At the r2SCAN level, Sn dissolved in NiSi (nickel monosilicide) (Pnma) (rich conditions defined by equilibrium with the elemental solids or by vacancy formation energies falling to zero, other intermetallic or compound phases disregarded) (remark: this method missed its lab check; this route is in doubt) shows an activation energy for Si-vacancy-mediated diffusion at equilibrium under Ni-rich conditions, referenced to the most stable site of 1.85 eV and an activation energy for Si-vacancy-mediated diffusion at equilibrium under Si-rich conditions, referenced to the most stable site of 2.79 eV. According to PBEsol on r²SCAN geometries, Ge dissolved in TaSi<sub>2</sub> (tantalum disilicide) (P6<sub>2</sub>22) (rich conditions defined by equilibrium with the elemental solids or by vacancy formation energies falling to zero, other intermetallic or compound phases disregarded) (remark: the same calculation in r2SCAN missed its lab check) has an activation energy for Si-vacancy-mediated diffusion at equilibrium under Ta-rich conditions, referenced to the most stable site of 2.13 eV and an activation energy for Si-vacancy-mediated diffusion at equilibrium under Si-rich conditions, referenced to the most stable site of 3.01 eV. At the r2SCAN level, Au dissolved in TiSi<sub>2</sub> (titanium disilicide) (Fddd) (rich conditions defined by equilibrium with the elemental solids or by vacancy formation energies falling to zero, other intermetallic or compound phases disregarded) (remark: this method missed its lab check) shows an activation energy for Si-vacancy-mediated diffusion at equilibrium under Ti-rich conditions, referenced to the most stable site of 2.04 eV and an activation energy for Si-vacancy-mediated diffusion at equilibrium under Si-rich conditions, referenced to the most stable site of 2.95 eV. According to PBEsol on r²SCAN geometries, Zn dissolved in MoSi<sub>2</sub> (moly disilicide) (I4/mmm) (rich conditions defined by equilibrium with the elemental solids or by vacancy formation energies falling to zero, other intermetallic or compound phases disregarded) (remark: the same calculation in r2SCAN missed its lab check; may not be converged with the cell's size; this route is in doubt) has an activation energy for Si-vacancy-mediated diffusion at equilibrium under Mo-rich conditions, referenced to the most stable site of 2.59 eV and an activation energy for Si-vacancy-mediated diffusion at equilibrium under Si-rich conditions, referenced to the most stable site of 3.49 eV. At the optB86b-vdW on r²SCAN geometries level, dissolved Mg in WSi2 (I4/mmm) (rich limits set by the pure elements or spontaneous vacancies, ignoring other compounds) (remark: the same calculation in r2SCAN missed its lab check; may not be converged with the cell's size; this route is in doubt) shows an activation energy for Si-vacancy-mediated diffusion at equilibrium under W-rich conditions, referenced to the most stable site of 2.30 eV and an activation energy for Si-vacancy-mediated diffusion at equilibrium under Si-rich conditions, referenced to the most stable site of 2.76 eV.